{"formula": "copper bismuth sulfide (CuBiS2)", "sg": "Pnma", "case": "(100) surface plane, 6.2 Å film", "xc": "DFT-PBEsol", "surface energy [J/m²]": 0.26}
{"formula": "CrI2Cl", "case": "2D slab", "xc": "WC", "magnetization M [μB/atom]": 0.75}